First-principles data

We ran r²SCAN on Ti on Al's site paired with interstitial Al in Al3Ti in I4/mmm, #139 (lowest such form found, D022 structure) and found that its local magnetic moment on the Ti antisite atom is 0.47 Bohr magnetons.